Simulation summary

formula; space group; method; largest Pockels coefficient [pm/V]; largest n3r [pm/V]; largest n3r over the permittivity along the field [pm/V]
zinc blende magnesium sulfide; -; r²SCAN; 0.30; 2.20; 0.35
CuMg2AlSe4; I-42m; r²SCAN; 0.19; 2.47; 0.33